First-principles data

Calculations on CoZrNi$_2$Si$_4$ (Pm, no. 6) with PBEsol yield a mean bond length between the Zr site and its 10 nearest neighbours of 2.759 Å.